DFT results

When polar o-Hf0.25Zr0.75O2 with 12.5% of the cations replaced by Al and 3.12% of the O sites left vacant as compensation (stress-free, Zr21Hf7Al4O62 SQS supercell, one configuration) is calculated with r2SCAN+rVV10 (remark: a more distorted form of the stress-free polar phase is lower), the density (ρ) is 6.662 g/cc and the effective frequency of the polar phonons is 265 cm-1.

We ran DFT-PBEsol on B atoms randomly occupying interstitial sites in Al3Sc (Pm-3m, cubic) (defect-to-lattice-site ratio 2.9:100) and found that its D_calc is 3.06 g/cc and its volume change relative to the perfect crystal with the same number of lattice sites (uncertainty at least 0.5 percentage points) is 1.9 %.

We ran rev-vdW-DF2 on solid Zr(C11H19O2)4 (C11H19O2 has SMILES CC(C)C(=O)C=C([O-])CC(C)(C)C) (molecular crystal, space group C2/c, 2 formula units per primitive cell, hypothetical packing copied from the Hf analogue) and found that its D_calc is 1.206 g/cc, its unit-cell length along the unique axis is 17.296 Å and its lowest optic mode frequency at the Brillouin-zone centre is 24 cm-1.

We ran DFT-r2SCAN on amorphous indium-gallium-tin oxide with a cation ratio of In:Ga:Sn = 4:1:1 (remark: a learned potential made the glass; this method missed its lab check) and found that its density is 6.61 g/cm³.

We ran DFT-PBEsol on randomly distributed W_Cu substitutional defects in Cu (Fm-3m, cubic) (defect-to-lattice-site ratio 5.8:100) and found that its D_calc is 10.1 g/cc and its volume change relative to the perfect crystal with the same number of lattice sites (uncertainty at least 0.5 percentage points) is 3.2 %.

We ran r2SCAN+rVV10 on HfO2 in the tetragonal P42/nmc phase with 12.5% scandium and 6.25% tungsten substitution on the cation sublattice (stress-free, Hf26Sc4W2O64 SQS supercell, one configuration) (remark: the tetragonal cell is distorted, and is tetragonal only on average; the atoms moved further after the cell was relaxed, which leaves some stress) and found that its density (ρ) is 9.756 g/cc and its effective frequency of the polar phonons is 246 cm-1.

We ran DFT-PBEsol on structurally amorphous Ta45C30N25 (prepared by the melt-quenching technique) (remark: some light atoms bonded to each other; a learned potential made the glass) and found that its mass density (ρm) is 12.4 g/cc.

We ran r2SCAN+rVV10 on Sc-Mo co-doped m-Hf0.5Zr0.5O2 (P21/c), 12.5 cat% Sc and 6.25 cat% Mo (stress-free, Hf13Zr13Sc4Mo2O64 SQS supercell, one configuration) and found that its density (ρ) is 7.436 g/cc and its effective frequency of the polar phonons is 341 cm-1.

When randomly distributed Ar_Ta substitutional defects in Ta (Im-3m, cubic) (defect-to-lattice-site ratio 6.0:100) is calculated with DFT-PBEsol (remark: many defects may have changed form on relaxing), the D_calc is 16.1 g/cc and the volume change relative to the perfect crystal with the same number of lattice sites (uncertainty at least 0.5 percentage points) is 1.6 %.

When amorphous Ti45Al30O25 (melt-quenched) is calculated with DFT-PBEsol (remark: a learned potential made the glass), the mass density (ρm) is 4.01 g/cc.

When randomly distributed Nb_Al substitutional defects in NiAl (Pm-3m, cubic) (starting from ferromagnetic order, with defects on 6% of aluminum positions, or 2.8 out of 100 sites in the crystal) is calculated with DFT-PBEsol, the D_calc is 6.24 g/cc and the volume change relative to the perfect crystal with the same number of lattice sites (uncertainty at least 0.5 percentage points) is 1.9 %.

We ran DFT-PBEsol on a random distribution of V on the Si sublattice of V3Si (Pm-3n, cubic) (Si-site fraction 25%, overall site fraction 6.2/100) and found that its D_calc is 6.13 g/cc and its volume change relative to the perfect crystal with the same number of lattice sites (uncertainty at least 0.5 percentage points) is 0.7 %.

When amorphous Ir36Ta24N40 (melt-quenched) is calculated with DFT-PBEsol (remark: some light atoms bonded to each other; its elements have begun to separate, so it may depend on the cell's size; not fully relaxed; a learned potential made the glass), the mass density (ρm) is 14.6 g/cc.

When structurally amorphous Ti45Si30N25 (prepared by the melt-quenching technique) is calculated with DFT-PBEsol (remark: a learned potential made the glass), the mass density (ρm) is 4.27 g/cc.

We ran DFT-PBEsol on amorphous Ti60Si15O25 (melt-quenched) (remark: a learned potential made the glass) and found that its mass density (ρm) is 4.60 g/cc.

We ran r2SCAN+rVV10 on monoclinic (P21/c) ZrO2 with La on 6.25% of cation sites and Cl on 3.12% of anion sites (stress-free, Zr30La2O62Cl2 SQS supercell, one configuration) and found that its density (ρ) is 5.882 g/cc and its effective frequency of the polar phonons is 325 cm-1.

When randomly distributed S_N substitutional defects in TiN (Fm-3m, cubic) (N-site fraction 6%, overall site fraction 2.9/100) is calculated with DFT-PBEsol, the D_calc is 5.42 g/cc and the volume change relative to the perfect crystal with the same number of lattice sites (uncertainty at least 0.5 percentage points) is 3.3 %.

When structurally amorphous Ti36Si54O10 (prepared by the melt-quenching technique) is calculated with DFT-PBEsol (remark: not fully relaxed; a learned potential made the glass), the mass density (ρm) is 3.97 g/cc.

We ran DFT-PBEsol on structurally amorphous Ta24Ti36N40 (prepared by the melt-quenching technique) (remark: a learned potential made the glass) and found that its mass density (ρm) is 9.04 g/cc.

We ran DFT-PBEsol on structurally amorphous Cu2Al3 (prepared by the melt-quenching technique) (remark: a learned potential made the glass) and found that its mass density (ρm) is 4.84 g/cc and its volume change from the P-3m1 crystal with as many atoms (uncertain by 0.5 points or more) is -1.6 %.

When tetragonal (P42/nmc) Hf0.5Zr0.5O2:Tm with Tm at a cation-site fraction of 12.5% and compensating V_O at an O-site fraction of 3.12% (stress-free, Hf14Zr14Tm4O62 SQS supercell, one configuration) is calculated with r2SCAN+rVV10 (remark: the tetragonal cell is distorted, and is tetragonal only on average), the density (ρ) is 8.447 g/cc and the effective frequency of the polar phonons is 245 cm-1.

We ran r2SCAN+rVV10 on tetragonal (P42/nmc) HfO2 with Mg on 3.12% of the cation sites and Ta on 6.25% of the cation sites (stress-free, one quasi-random Hf29Ta2MgO64 cell) (remark: the tetragonal cell is distorted, and is tetragonal only on average) and found that its density (ρ) is 10.374 g/cc.

When randomly distributed Mg_Ir substitutional defects in Ir (Fm-3m, cubic) (defect-to-lattice-site ratio 2.9:100) is calculated with DFT-PBEsol, the D_calc is 22.0 g/cc and the volume change relative to the perfect crystal with the same number of lattice sites (uncertainty at least 0.5 percentage points) is 0.1 %.

When amorphous Ti60N15O25 (melt-quenched) is calculated with DFT-PBEsol (remark: a learned potential made the glass), the mass density (ρm) is 4.79 g/cc.